Crystal & Symmetry & Case & Method & Result & measured \\
\hline
rhombohedral La₄Ga₃Si₃ClF & R3m & - & r²SCAN+rVV10 & density 5.54 g/cc; energy above the lowest-energy combination of other phases 66 meV/atom; crystal binding energy relative to isolated atoms 4.97 eV/atom; electronic DOS g(E_F) 0.22 per eV per atom & - \\
1T-Ta₂CS₂ & - & - & r²SCAN & density 8.75 g/cc; energy above the lowest-energy combination of other phases 12 meV/atom; crystal binding energy relative to isolated atoms 6.95 eV/atom; electronic DOS g(E_F) 0.27 per eV per atom & - \\
rhombohedral Y₁₄H₃O₁₄F₁₁ & R3 & - & r²SCAN & density 5.09 g/cc; energy above the lowest-energy combination of other phases 7 meV/atom; crystal binding energy relative to isolated atoms 6.54 eV/atom & - \\
Cr2TiO8 & P-3m1 & - & r²SCAN+rVV10 & density 3.19 g/cc; energy above the lowest-energy combination of other phases 3 meV/atom; crystal binding energy relative to isolated atoms 5.36 eV/atom & - \\
orthorhombic Ca₂Pr₆O₇Br₈ & Pmm2 & NSP calculation & r²SCAN+rVV10 & density 5.65 g/cc & - \\
trigonal hafnium aluminum carbide (HfAl₄C₄) & P3̄m1 & - & r²SCAN & density 5.29 g/cc; energy above the lowest-energy combination of other phases 12 meV/atom; crystal binding energy relative to isolated atoms 6.09 eV/atom; electronic DOS g(E_F) 0.12 per eV per atom & - \\
alpha-Dy₂S₃ & - & - & r²SCAN & density 6.52 g/cc; energy above the lowest-energy combination of other phases 14 meV/atom & density 6.5 g/cm³ (type A) \\
rhombohedral barium tin oxide (Ba₄SnO₆) & R3̄c & - & r²SCAN & density 6.36 g/cc; energy above the lowest-energy combination of other phases 32 meV/atom; crystal binding energy relative to isolated atoms 5.22 eV/atom & - \\
trigonal niobium aluminum carbide (Nb₂Al₂C) & P3̄m1 & - & r²SCAN & density 5.53 g/cc; energy above the lowest-energy combination of other phases 204 meV/atom; crystal binding energy relative to isolated atoms 5.91 eV/atom; electronic DOS g(E_F) 0.66 per eV per atom & - \\
cubic IrAsSe & P2₁3 & - & r²SCAN & density 10.79 g/cc; crystal binding energy relative to isolated atoms 4.77 eV/atom & IrAsSe (pyrite type, Pa-3): density 10.97 g/cm³ (298 K, X-ray density) \\
cubic Be₃₁GeTe₃₂ & P4̄3m & - & r²SCAN & density 4.98 g/cc; energy above the lowest-energy combination of other phases 26 meV/atom; crystal binding energy relative to isolated atoms 3.46 eV/atom & - \\
orthorhombic thallium zinc sulfide (Tl₂Zn₃S₄) & Ibam & - & r²SCAN & density 5.89 g/cc; energy above the lowest-energy combination of other phases 66 meV/atom; crystal binding energy relative to isolated atoms 2.99 eV/atom & - \\